DFT results

ε1-copper germanide (space group Pmmn) by fully quasi-harmonic phonons in HSE06 (with r²SCAN's k-mesh correction) => average linear thermal expansion coefficient at 300 K (HSE06, full QHA) 24.4 ×10⁻⁶ K⁻¹
La₃Se₄ (space group I4̄3d) by fully quasi-harmonic phonons in HSE06 (with r²SCAN's k-mesh correction) => average linear thermal expansion coefficient at 300 K (HSE06, full QHA) 25.3 ×10⁻⁶ K⁻¹